The Vac_{Ga}–W_{In} pair in InGaZnO4 (P2/m) (Ga and Zn ordered in rows, charge +1, spin 1/2, on the In site with 6 O at a mean 2.19 Å, about C1 symmetry, nucleus: O with 2 Zn at 1.96 to 1.97 Å and 1 Ga at 2.15 Å, with the most spin) was studied in r²SCAN on HSE06 geometries (remark: not fully relaxed), where its quadrupolar coupling constant χ of oxygen-17 equals -12.1 MHz and its local spin population from Voronoi analysis equals 0.767 electrons.

Within transition-state theory on optB88-vdW//r²SCAN+rVV10, SiH4 adsorbed on methylated amorphous SiO2 (a model of SiOCH), with 2.8 Si-CH3 and 1.4 OH per nm² (1.45 nm² cell) (remark: not checked against measurements; one patch of a glass that a learned potential made; the slab may have a lower form) is found to have a molecular desorption activation energy from the local Arrhenius slope at 250 °C of 0.31 eV, a log10(k_des/s⁻¹) for molecular desorption at 150 °C of 10.1, a log10(k_des/s⁻¹) for molecular desorption at 250 °C of 10.8, a log10(k_des/s⁻¹) for molecular desorption at 350 °C of 11.3 and a log10(k_des/s⁻¹) for molecular desorption at 450 °C of 11.6.